Calculations on orthorhombic LaGa3Ge [Cmcm] with r²SCAN yield a volume of 20.9 A^3/atom.